Calculated properties

A S–Hf defect pair (SO–HfSi) in alpha-quartz SiO2 in P3_221, trigonal (ground-state configuration in each charge state) was studied in DFT-r2SCAN (remark: not checked against measurements), where its relaxation volume ΔV_rel of the 0 charge state equals 40.6 Å3, its biaxial strain coefficient of the formation energy, (001) plane, tensile strain positive, charge state q = 0 equals -176 meV/%, its lowest slope of formation energy vs. tensile strain among defect orientations, uniaxial stress along [100], charge 0 equals -119 meV/% and its maximum ∂E_form/∂ε over orientations, uniaxial tension along [100] with lateral relaxation, charge state 0 equals 9 meV/%.
Within rev-vdW-DF2, an ordered monolayer of the thiol C12H26S (R-SH → RS* + H*, R = dodecyl, H* on a surface anion) on unpassivated (010) face of β-Ga2O3 (surface density 1.46 molecules per nm², 1 in each cell) (remark: this kind of calculation missed its lab check) is found to have a coating thickness t (highest atom of the surface before coating to highest atom of the monolayer, H ignored) of 5.7 Å.
an additional B atom in a-WN (in one cell, at the highest saddle of the easiest endless path, with nearby atoms N 1.48, N 1.50, W 2.14, W 2.31, W 2.60 Å away, without zero-point energy) was studied in RPBE on rescaled r2SCAN geometries (remark: not checked against measurements; a most stable site has a host atom moved to another place, and a lower one may have been missed; for H in metallic glasses such barriers are mostly above the measured ones; a learned potential made the glass), where its activation energy for diffusion Qd equals 2.55 eV.
P on Zn's site in MgZnO2 in Pmc21 (an ordered alloy, with the pure elements as reservoirs) was studied in r2SCAN with HSE06 band edges (remark: an unsure finite-size correction; not checked against measurements), where its formation energy with the Fermi level at midgap equals -1.18 eV and its favored charge state for the Fermi level at the gap center equals 3 e.